Calculated properties

formula, case, method, remark, result
5-layer stack of InSe in AbbA BccB CaaC BccB CaaC stacking, "stacking order: bottom → top, anions: uppercase", HSE06 on r2SCAN+rVV10 geometries, not checked against measurements, conduction band minimum relative to the vacuum above (at Γ) -4.452 eV; share of the conduction band minimum on layer 1 from the bottom 13 %; share of the conduction band minimum on layer 2 from the bottom 23 %; share of the conduction band minimum on layer 3 from the bottom 28 %; share of the conduction band minimum on layer 4 from the bottom 22 %; share of the conduction band minimum on layer 5 from the bottom 13 %
5-layer stack of H-MoTe2 in AbA BcB AbA BcB CaC stacking, "stacking order: bottom → top, anions: uppercase", HSE06 on r2SCAN+rVV10 geometries, not checked against measurements, conduction band minimum relative to the vacuum above (at 0.60 of the way from Γ to K) -3.876 eV; share of the conduction band minimum on layer 1 from the bottom 11 %; share of the conduction band minimum on layer 2 from the bottom 24 %; share of the conduction band minimum on layer 3 from the bottom 40 %; share of the conduction band minimum on layer 4 from the bottom 20 %; share of the conduction band minimum on layer 5 from the bottom 4 %